When one impact of a neutral 35 eV Ar atom on Si(100)-(2×1), with one Cl on each dimer atom (incident along the normal, aimed at a point 0.1 Å from the highest atom, which is Cl, on a line that passes 0.10 Å from Cl 1.9 Å above the top and 0.67 Å from Si at the top, slab at 0 K) is calculated with r2SCAN meta-GGA (remark: not checked against measurements; one trajectory, not a mean), the permanent energy change of the relaxed substrate and any sputtered or scattered species at rest, referenced to the unbombarded substrate and free projectile is 9.08 eV.